1. SrCaMgAsSb (Cmc21): r²SCAN mean electron mass 0.32 m_e
2. Al4RhSi2Sr (P4/mmm): PET-OMat-S (machine-learned potential) energy of formation -0.54 eV/atom
3. AgC4GaN2P2 (Cmm2): GGA-PBEsol hole mass (harmonic mean over directions) 1.934 m_e
4. ordered Si0.5Ge0.5 (Pmma): optB88-vdW volume 22.2 Å³/atom